Simulation summary

CuCdAlTe3 (Cm), at 300 K
functional: r2SCAN+rVV10
frequency below which heat is carried (50%): 26 cm-1
frequency below which heat is carried (90%): 76 cm-1

MgO2 (magnesium peroxide) (No. 205), conduction-band electrons
functional: r2SCAN + spin-orbit coupling
Seebeck coefficient at 600 K (doping 1e+18 per cm³): -876 μV/K
Seebeck coefficient at 600 K (doping 1e+19 per cm³): -677 μV/K
Seebeck coefficient at 600 K (doping 1e+20 per cm³): -479 μV/K
Seebeck coefficient at 600 K (doping 1e+21 per cm³): -280 μV/K